First-principles data

Crystal; Space group; System; Theory; Remark; Result
clean Ru(0001); -; "reaction Ru(EtCp)(dmpd) → C14H19Ru* + H* (by C-H scission; Ru(EtCp)(dmpd) = (2,4-dimethylpentadienyl)(ethylcyclopentadienyl)ruthenium) at a full inhibitor layer of butanethiol (bound by BuSH → C4H9S* + ½ H2; 5.7 per nm²), less one molecule per cell,, 1.57 nm² slab cell, gas phase at 10 Pa"; transition-state theory on rev-vdW-DF2//r2SCAN+rVV10; "not checked against measurements; a higher saddle may lie on the way; assumes that the H is carried off; with estimated vibrations"; "log10 of the net rate per site in s⁻¹ at 150 °C, ignoring competing reactions -25.5; log10 of the net rate per site in s⁻¹ at 250 °C, ignoring competing reactions -20.9; log10 of the net rate per site in s⁻¹ at 350 °C, ignoring competing reactions -17.7"
titanium disilicide; Fddd, orthorhombic; He hopping between interstitial positions, highest TS for 3D diffusion, He coordination: 4 Si + 2 Ti, off-lattice host Si; r2SCAN; -; "He Bader charge -0.13 e; Bader atomic volume of helium 4.8 Å3"